Simulation summary

formula  symmetry  case  method  remark  result
gaseous RhCp(NCMe)  -  name: (acetonitrile)(cyclopentadienyl)rhodium  ωB97M-V without VV10//ωB97X-D3(BJ)  not checked against measurements  average static electronic dipole polarizability 19.6 Å³
the gas-phase dissociative electron attachment e⁻ + FeI2(CO)3 → FeI(CO)3 + I⁻  -  -  r2SCAN-D4//ωB97X-D3(BJ)  not checked against measurements; a ground state's spin is unsure  0 K thermochemical threshold energy -1.65 eV
bixbyite In$_2$O$_3$  Ia-3  S$_{O}$ defect, zero net charge  HSE06  -  S–In distance (4th nearest In atom) 2.48 Å; spring constant along the line from sulfur to the 4th closest indium atom 6.4 eV/Å²
homolytic cleavage of the B–I bond in gaseous BI  -  -  CCSD(T)//ωB97X-D3(BJ)  not checked against measurements  bond dissociation energy D_0 3.35 eV
O vacancy near the amorphous HfO$_2$/amorphous In$_3$GaZn$_2$O$_8$ interface  -  site with 3 Ga and 1 Zn neighbors in amorphous In$_3$GaZn$_2$O$_8$, 5.0 Å away from interface 1, electron chemical potential at the a-In$_3$GaZn$_2$O$_8$ VBM, with respect to O$_2$ molecules  HSE06  one site in one model; the defect moves or rebonds away from this site; a lower structure may be missing; not checked against measurements  E^f (q = +2) -2.37 eV
aqueous half-reaction [Cu(C2H3N3)(H2O)5]²⁺ + e⁻ ⇌ [Cu(C2H3N3)(H2O)2]⁺ + 3 H2O  -  ligand, in any protonation state: 1,2,3-triazole  r2SCAN-D4/SMD//B3LYP-D4 with 12 explicit outer waters  the method's mean absolute error on like measurements is 0.30 V  standard reduction potential E° versus the standard hydrogen electrode 0.24 V
bare AlN(10-10)  -  Si atom (in Cl3Si; bonded to 3 Cl, and to N of the surface) of reacted SiCl4 (split into Cl3Si (on Al and N) and Cl (on Al)), coverage 1.08 per nm²  PBEsol ΔSCF on r2SCAN+rVV10 geometries  not checked against measurements; other products may be lower  silicon 2p3/2 core-electron binding energy shift (ΔCEBE) from Si bonded to 4 Cl in gaseous SiCl$_4$ -1.90 eV
single N-for-O substitution in an amorphous oxide with cation composition In:Ga:Zn = 5:1:6  -  O site originally coordinated by two Zn at 1.90 and 1.93 Å and one In at 2.09 Å  HSE06 (relaxed in HSE06)  a learned potential made the glass; not checked against measurements, and a related check on crystals missed; the RPA puts such levels lower in energy; one site in one model  E$_{CBM}$ - E(1-/1+) 0.69 eV
NbAs  I4$_1$md  suspended (001)-oriented film, 0.59 nm in thickness,, thickness: 4 atomic layers, termination: asymmetric (Nb on top), top-side adsorbate: ordered F at 8.3 atoms/nm², temperature: 300 K, transport axis: in-plane <100> with the higher conductance  RPBE on rescaled r2SCAN geometries  not checked against measurements; functionals differ widely on its moments  width-normalized ballistic conductance 5.42 G₀/nm; area-normalized ballistic conductance 0.708 ×10¹⁵ S/m²; ballistic conductance per area normalized to the bulk value 13.2; conductivity relative to bulk at the same constant relaxation time 10.5; ballistic conductance normalized to the clean-film value in the same crystallographic direction 1.97
OH-terminated amorphous HfO$_2$ (6.7 OH nm⁻²)  -  Hf atom (bonded to 4 Br, and to 2 O of the surface) of intact adsorbed HfBr4, surface coverage 0.84 nm⁻²  HSE06 ΔSCF on r2SCAN+rVV10 geometries  its lab check passed, but had no case like this; one small patch, and a learned potential made the glass; its calibration, in a metal, may not carry over; less sure for a transition metal in a compound  Hf 4f7/2 XPS peak position on a binding-energy scale zeroed at the adsorbate-free surface's vacuum level and calibrated with one measured line 21.66 eV
Si$_2$N$_2$O  Cmc2$_1$  V$_{Si}$–F$_{O}$ center, charge -3, atom: N with 2 Si at 1.61 Å, 1.9 Å from the defect  HSE06 ΔSCF on r2SCAN geometries  such values missed their lab check  E$_B$(N 1s) − E$_B$(N 1s, perfect crystal) -4.76 eV
cleavage of the SnCl–OH bond in gas-phase SnCl(OH)  -  -  ωB97M-V//ωB97X-D3(BJ)  not checked against measurements  bond dissociation energy D_0 3.98 eV
ZrIr  Cmcm  at the r2SCAN equilibrium geometry, lattice constants ordered a < c < b  r2SCAN + spin-orbit coupling  -  ballistic-limit conductance per cross-sectional area, current crossing the (001) plane 0.336 ×10¹⁵ S/m²; ballistic-limit conductance per cross-sectional area, current crossing the (100) plane 0.594 ×10¹⁵ S/m²; ballistic-limit conductance per cross-sectional area, current crossing the (010) plane 0.184 ×10¹⁵ S/m²; ballistic-limit conductance per cross-sectional area, current crossing the (110) plane 0.587 ×10¹⁵ S/m²; ballistic-limit conductance per cross-sectional area, current crossing the (101) plane 0.528 ×10¹⁵ S/m²; ballistic-limit conductance per cross-sectional area, current crossing the (011) plane 0.330 ×10¹⁵ S/m²
free pair of neutral helium and chromium atoms  -  lowest electronic state found, head-on collision, vs. center-of-mass energy  scalar-relativistic CCSD(T)  not checked against measurements  closest-approach distance at 1000 eV 0.2158 Å; closest-approach distance at 3000 eV 0.1133 Å
lone gallium atom on a free-standing one-layer 1T-PtSe$_2$ membrane with one missing Se atom in the top face  -  at its adsorption site for approach from above, sheet supercell of 47 atoms  HSE06+rVV10 on r2SCAN+rVV10 geometries  -  HOMO energy referenced to vacuum at the atom-bearing face -5.46 eV; LUMO energy referenced to vacuum at the atom-bearing face -5.03 eV
α-quartz SiO$_2$  -  P$_{O}$ defect, charge +1, spin 1, about C1 symmetry, nucleus: Si with 3 O at 1.59 Å and 1 P at 2.23 Å, 2.23 Å from the atom with the most spin  r2SCAN on HSE06 geometries  the ground state is unsure  Voronoi spin population of the atom 0.045 electrons